Simulation summary

r2SCAN+SOC predicts that Al on the Ge site in Sc2GeTe4 (#12) (1 in every 5 substituted) (remark: doubtful: it includes the strain energy of another functional's geometry) has a substitutional energy of -0.3 eV.
r²SCAN predicts that Ge substituting for Sb in Na2ScSbSe4 (P2/m) (1 in 4) has a substitutional energy of 0.6 eV.